Task: estimate the HSE06 on r2SCAN geometries result for an O atom (bonded to 3 Ga; 3.59 Å from the defect) at interstitial H (charge -1; as H on metal; nearest metals Ga at 1.6 Å, Ga at 2.2 Å, Ga at 3.2 Å, Ga at 3.3 Å and In at 3.4 Å) in amorphous 1:4:1 indium-gallium-zinc oxide (remark: such values missed their lab check; a learned potential made the glass; usually not the lowest form at this charge; includes a lasting rearrangement of the glass).
Answer: nuclear quadrupole coupling constant C_Q of ¹⁷O 4.51 MHz

Q: What does r2SCAN meta-GGA give for the H_O defect, a single H in place of O, in a-Ga2O3 (charge 0, H coordinated to Ga at 1.56 Å, nearest-neighbour O of H at 2.41 Å) (remark: a learned potential made the glass)?
A: The net charge on H by Bader partitioning is -0.42 e.

Q: What does HSE06 on r2SCAN geometries give for a Zn atom (neighbours O at 1.92, 1.95, 1.98 and 1.99 Å; nearest metal Ga at 2.86 Å; 4.09 Å from the defect) at an O vacancy holding one H (charge 0; as H on metal; the missing O was bonded to 3 Ga; nearest metals Ga at 1.7 Å, Ga at 2.0 Å, Ga at 2.1 Å, Ga at 3.4 Å and Ga at 3.6 Å) in amorphous In-Ga-Zn oxide (In:Ga:Zn = 1:3:2) (remark: a learned potential made the glass; this form is never the stable one in HSE06)?
A: The local s spin magnetization inside the PAW sphere is 0.003 electrons, the p-projected spin density integrated over the atomic PAW sphere is 0.003 electrons and the d spin density integrated over the atom's PAW sphere is 0.001 electrons.

Task: estimate the PBEsol (partly with r2SCAN force constants) + T-matrix and Boltzmann transport result for the Mo(Ga) defect in zincblende gallium phosphide (RTA at 300 K, q = +1, S = 2/2, n_def = 1×10²⁰ cm⁻³, without phonon–carrier scattering) (remark: the same calculation in r2SCAN missed its lab check on dopants that give free carriers; the defect's scattering is probably a little low; leaves out scattering by the defect's spin or reorientation; from a small supercell, whose images affect the defect strongly).
Answer: vibrational frequency below which modes carry 50% of the phonon heat flux 1.7 THz and Λph at 50% cumulative κph 560 nm

Q: What does ωB97M-V//r2SCAN+rVV10 give for the reaction O-Mo(NtBu)2(NMe2)* → O-MoH(NtBu)2* + MeN=CH2 (β-hydride elimination; following O-H* + Mo(NtBu)2(NMe2)2 → O-Mo(NtBu)2(NMe2)* + HNMe2; the grafted Mo is bonded to one O of the surface) on hydroxylated (101) surface of α-cristobalite SiO2, 4.9 OH nm⁻², all single silanols (in-plane supercell area 1.63 nm²) (remark: not checked against measurements)?
A: The reaction energy to the separated products is 2.12 eV, the reaction energy to separated products at the most favourable site found is 1.93 eV, the pre-desorption reaction energy (to adsorbed products) is 1.55 eV and the desorption energy E_des (gaseous product) is 0.58 eV.

Q: What does B2GP-PLYP-D3(BJ)//ωB97X-D3(BJ) give for the gas-phase dissociative electron attachment e⁻ + Me2NNH2 → CH3NNH2 + CH3⁻ (parent molecule: 1,1-dimethylhydrazine) (remark: not checked against measurements)?
A: The reaction threshold energy from thermochemistry at 0 K is 2.65 eV.

Task: estimate the r2SCAN+rVV10 result for the reaction SiMe3Cl → SiMe3* + Cl* (dissociative adsorption) on bare Si(100), with buckled dimers (p(2×2)) (1.18 nm² cell).
Answer: ΔZPE‡ (transition state minus adsorbed state) 0.01 eV, change in the transition-state energy on including ZPE, versus separated reactants 0.03 eV, ZPE contribution to the adsorption energy of the precursor state before reaction 0.02 eV and zero-point vibrational energy (ZPVE) correction to the reaction energy of the product relative to the separated reactants 0.04 eV

Q: What does LAK on r2SCAN geometries give for an O atom (bonded to 2 In and 1 Ga; 3.79 Å from the defect) at an O vacancy holding one H (charge -1; as H on metal; the missing O was bonded to 1 Ga and 2 Zn; nearest metals Zn at 1.6 Å, Ga at 1.6 Å, Zn at 2.2 Å, Zn at 2.6 Å and In at 3.3 Å) in amorphous 2:1:1 indium-gallium-zinc oxide (remark: such values missed their lab check; a learned potential made the glass; the structure isn't a minimum in HSE06; it may ionize in a larger cell; metals trap two of the electrons, and in HSE06 such forms are almost never as stable as charge +1)?
A: The nuclear quadrupole coupling constant C_Q of ¹⁷O is 4.55 MHz.

Task: estimate the transition-state theory on optB88-vdW//r2SCAN+rVV10 result for the reaction RuO4 → RuO3* + O* at a full inhibitor layer of trimethoxy(propyl)silane (bound by Si(nPr)(OMe)3 → SiC6H15O3* + ½ H2; 1.9 per nm²) on clean (0001) facet of Ru (10 Pa gas pressure, 1.57 nm² cell) (remark: not checked against measurements; a structure isn't fully relaxed; from a constrained structure, not a true saddle; its electronic state is in doubt; with estimated vibrations).
Answer: log10(k_−1/s⁻¹) for the reverse step at 250 °C 12.4 and log10 of the reaction probability per surface collision at 250 °C 0.0

Q: What does transition-state theory on rev-vdW-DF2//r2SCAN+rVV10 give for the reaction Si2H6(g) → SiH3* + SiH3* (dissociative adsorption) at the two atoms of one dimer (bare Si and bare Si) on H-terminated Si(001)-(2×1) apart from the reaction site, with one Sn atom in the nearest equivalent top-layer site not bonded to the reaction site (in-plane supercell area 2.36 nm²) (remark: r2SCAN+rVV10 missed its lab check on barriers)?
A: The base-10 logarithm of the rate constant (s⁻¹) at 800 °C, with the adsorbed state as the initial state is 10.6 and the base-10 logarithm of the rate constant (s⁻¹) at 1000 °C, with the adsorbed state as the initial state is 10.9.

Task: estimate the DFT-LDA result for polar orthorhombic (Pca21) Hf0.5Zr0.5O2 with Gd on 6.25% of the cation sites and Ta on 6.25% of the cation sites (stress-free, one quasi-random Hf14Zr14Gd2Ta2O64 cell, single domain, axis 1 the long one and 3 along the polarization as counted from fluorite) (remark: not checked against measurements).
Answer: piezoelectric coefficient e33 -1.67 C/m², piezoelectric coefficient e31 -1.29 C/m², piezoelectric coefficient e32 -1.52 C/m², piezoelectric coefficient e15 -0.16 C/m² and piezoelectric coefficient e24 0.78 C/m²

Q: What does RPBE//r2SCAN+rVV10 give for the reaction HfCl4 → HfCl3* + Cl* on bare TiN(100) (1.16 nm² cell) (remark: r2SCAN+rVV10 missed its lab check on barriers)?
A: The activation barrier relative to the adsorbed state is 1.43 eV and the ΔE‡ relative to the separated reactants is 0.07 eV.

Task: estimate the PBEsol (partly with r2SCAN force constants) + T-matrix and Boltzmann transport result for Co on Al's site in α-Al2O3 (space group R-3c) (neutral, 1e20 defects/cm³) (remark: the same calculation in r2SCAN missed its lab check).
Answer: mean defect scattering rate of 2 THz phonons 0.19 ns⁻¹, mean defect scattering rate of 3 THz phonons 1.1 ns⁻¹, mean defect scattering rate of 4 THz phonons 3.8 ns⁻¹, mean defect scattering rate of 6 THz phonons 26 ns⁻¹, mean defect scattering rate of 8 THz phonons 33 ns⁻¹ and mean defect scattering rate of 12 THz phonons 57 ns⁻¹

Task: estimate the ωB97M-V without VV10//ωB97X-D3(BJ) result for gaseous SnCl2(NEt2) (name: dichloro(diethylamido)tin).
Answer: molecular dipole moment 6.27 D

Q: What does harmonic transition-state theory on rev-vdW-DF2 give for the reaction CH2CH* → C2H2* + H* on Mo(111) (remark: this method missed its lab check on barriers)?
A: The log10 of the forward rate constant in s⁻¹ at 200 °C is 12.3, the log10 of the forward rate constant in s⁻¹ at 300 °C is 12.4, the log10 of the forward rate constant in s⁻¹ at 400 °C is 12.5 and the base-10 logarithm of the per-site reverse rate constant in s⁻¹ at 300 °C and unit coverages is 3.9.

Task: estimate the transition-state theory on r2SCAN+rVV10 result for the reaction O-H* + Ru(EtCp)2 → O-Ru(EtCp)* + EtCpH (Ru(EtCp)2 = bis(ethylcyclopentadienyl)ruthenium) at a full inhibitor layer of 3-hexyne (bound by hexyne + H* → C6H11*; 3.0 per nm²) on hydroxylated m-ZrO2(-111), bridging OH coverage 4.5 nm⁻² (10 Pa gas pressure, 1.33 nm² cell) (remark: not checked against measurements; from a constrained structure, not a true saddle; with estimated vibrations).
Answer: kB T² d ln k/dT for the reaction from the adsorbed state at 250 °C 5.60 eV, log10 of the pre-exponential factor for the reaction from the adsorbed state in s⁻¹ at 250 °C 12.5, log10(k/s⁻¹) from the adsorbed state at 250 °C -41.4 and log10 of the reaction probability per surface collision at 250 °C -54.2